Calculated properties

We ran DFT-r2SCAN on hexagonal Zr3Ru2CuIn3 (30-32) (P-62m) and found that its surface energy is 1.60 J/m2.
We ran r²SCAN+rVV10 on rock-salt germanium telluride (111) and found that its surface energy is 0.40 J/m2.
When orthorhombic K2NaTeSe2Cl (131) (Amm2) is calculated with r²SCAN+rVV10, the surface energy is 0.38 J/m2.
We ran r²SCAN+rVV10 on trigonal MoAs2Te2 (11-20) (P3m1) and found that its surface energy is 1.04 J/m2.
We ran r²SCAN+rVV10 on tetragonal AcTa2O6 (102) (P4/mmm) and found that its surface energy is 1.45 J/m2.
When monoclinic Cs7Ag4 (112) (C2/m) is calculated with DFT-PBEsol, the surface energy is 0.15 J/m2.
When orthorhombic YTaRhIrSb2 (102) (I212121) is calculated with DFT-r2SCAN, the surface energy is 1.62 J/m2.
When hexagonal Ti2Be3Ge (11-20) (P63/mmc) is calculated with DFT-r2SCAN, the surface energy is 2.18 J/m2.